We ran DFT-PBEsol on an ultrathin sheet of SnZnTe₂ (in-plane εxx = εyy = +3%) (remark: without LO-TO splitting) and found that its highest optical phonon frequency at Γ is 197 cm-1.